cubic perovskite cesium tin trichloride; G0W0@r2SCAN, before the exciton; calculated QP gap E_g (G₀W₀, no e–h interaction) 1.87 eV
trigonal CdSb2O6 (space group P-31m, No. 162); G0W0@r2SCAN, before the exciton; calculated QP gap E_g (G₀W₀, no e–h interaction) 4.10 eV
double perovskite Ba2CaMoO6; G0W0@r2SCAN, before the exciton; calculated QP gap E_g (G₀W₀, no e–h interaction) 3.83 eV
monoclinic boron phosphate (space group P2/c, No. 13); G0W0@r2SCAN, before the exciton; calculated QP gap E_g (G₀W₀, no e–h interaction) 11.02 eV